DFT results

ωB97M-V//r2SCAN+rVV10 gives MoO2Cl2 adsorbed on a full inhibitor layer of 2,2,6,6-tetramethyl-3,5-heptanedione (enol) (bound by Hthd + OH* → C11H19O2* + H2O; 1.4 per nm²), less one molecule per cell, on a-SiO2 (4.1 OH/nm²) (A = 1.45 nm² per cell) (remark: not checked against measurements; one patch of a glass that a learned potential made; the slab has a lower form) a molecular ΔE_ads (negative for binding) of -0.98 eV.